Hf3S4Se2, Br_S (site 3 of 4) in a sheet, 1 in 12 by DFT-PBE → cell length a 3.685 Å, cell parameter along the b axis 19.15 Å, separation of the outermost nuclei along the surface normal 3.301 Å, ⟨d⟩ from the doped site to its 3 NNs 2.843 Å, areal strain based on area per atom -0.140 %